DFT results

* Ca3N2 in C2/m: r²SCAN G-modulus 28 GPa, Young's modulus E 73 GPa